First-principles data

monoclinic HfO2 (P21/c), S on O's site next to interstitial Cu; DFT-r2SCAN (remark: a level of S_O–Cu_i may be missing); transition level (4+/2+) above E_v 0.70 eV; double donor level (2+/1+) above E_v 1.46 eV; transition level (1+/1−) above E_v 3.95 eV